Simulation summary

BBr2(CO)⁻ formation by electron attachment to gas-phase BBr3(CO) with loss of a neutral bromine atom by PBE0-D3(BJ)//ωB97X-D3(BJ) (remark: not checked against measurements) => thermochemical threshold Eth(0 K) 0.96 eV
surface step AlH2(N(CH3)2)* → AlH(N(CH3)2)* + H* on the Al/Ni-terminated NiAl(110) surface by harmonic transition-state theory on r2SCAN+rVV10//rev-vdW-DF2 (remark: the same calculation in rev-vdW-DF2 missed its lab check on barriers) => decadic logarithm of the forward rate coefficient in s⁻¹ at 200 °C 12.4, decadic logarithm of the forward rate coefficient in s⁻¹ at 300 °C 12.6, decadic logarithm of the forward rate coefficient in s⁻¹ at 400 °C 12.8, log10 of the backward rate constant in site⁻¹ s⁻¹ at 300 °C and unit coverages 11.5, log10 of the reaction probability per gas-surface collision at 300 °C 0.0
3C-SiC (F-43m) with Te on 0.926% of the C sites (4.5×10²⁰ cm⁻³), periodic array of neutral dopants, at the undoped r2SCAN lattice, no spin-orbit coupling by r2SCAN meta-GGA (remark: the same calculation in HSE06 missed its lab check) => theoretical doping-induced change in the separation of the host-like conduction and valence band edges -0.090 eV
low-density amorphous InGaZnO4 (5.24 g/cm³), O atom (neighbours Ga at 1.85 Å (which has 4 O), Ga at 2.12 Å (4 O), In at 2.17 Å (6 O), In at 2.30 Å (6 O); 2.81 Å from the defect) at an O vacancy holding one H (charge -1; as H on metal; the missing O was bonded to 2 Ga and 1 Zn; nearest metals Zn at 1.5 Å, Ga at 1.7 Å, Ga at 2.1 Å, In at 3.3 Å and In at 3.8 Å) by LAK ΔSCF on r2SCAN geometries (remark: not checked against measurements; a learned potential made the glass; metals trap two of the electrons, and in HSE06 such forms are almost never as stable as charge +1; without the cell's charged background, about 0.2 eV higher per unit of positive charge) => XPS chemical shift ΔEb of the O 1s level relative to its mean in the defect-free film -0.21 eV
aqueous species Zn(CHN4)(H2O)5⁺, octahedral, singlet, ligand bound by 1 ring N; ligand, in any protonation state: tetrazolate by B3LYP-D4/C-PCM with no outer waters => bond distance between the zinc centre and the N donor in the ligand ring 2.064 Å, shortest Zn–OH2 bond length 2.135 Å, greatest zinc–oxygen bond length to an aqua ligand 2.179 Å
the aqueous cleavage of the Zr-O bond of Zr(OH)3-OZr(OH)3 (a cluster model of ZrO2) by NH3, 3 further explicit waters, etchant at 1 mol/L, a path on which the metal first binds the new group by ωB97M-V/SMD//B3LYP-D4 (remark: this method missed its lab check; the change with temperature is unreliable; the metal has fewer neighbors than in many solids, so may react far more easily than its film; the metal may hold too few waters; ωB97M-V's barriers on metals are below measured ones; forms with a further bridge, which can be much lower, were left out) => Gibbs free energy barrier at 80 °C (largest rise from the reactants or any preceding minimum) 68.0 kJ mol⁻¹, log₁₀(k_TST/s⁻¹) per bond (80 °C, [etchant] = 1 M) 2.8
Si, Ga-Ga pair (Ga_Si–Ga_Si), lowest formation energy configuration for each q by DD-r2SCAN (remark: the pair may not be bound) => defect relaxation volume in charge state -2 at EF = E_VBM 5.6 Å^3, charge-state -2 relaxation volume, Fermi level pinned to the conduction band edge 11.0 Å^3, dE_f/dε_∥ ((001) biaxial strain, tension positive, charge state -2, EF = E_VBM) -44 meV/%, strain sensitivity of the defect formation energy under [110] uniaxial tensile stress, signed minimum over orientations (q = -2, Fermi level at VBM) -21 meV/%, max ∂E_form/∂ε for [110] uniaxial stress, tension positive, maximum taken over orientations, charge state q = -2, εF = VBM -20 meV/%
aqueous [Ba(C2H4NO2)(H2O)8]⁺, distorted tricapped trigonal prismatic, singlet, ligand bound by 1 carboxyl O; ligand, in any protonation state: glycinate by ωB97M-V/SMD//B3LYP-D4 with no outer waters => IAO charge on Ba 1.83 e, intrinsic atomic orbital charge on the glycinate ligand -0.71 e, IAO group charge averaged over the water ligands -0.01 e, net atomic charge of the most positive H from IAO population analysis 0.423 e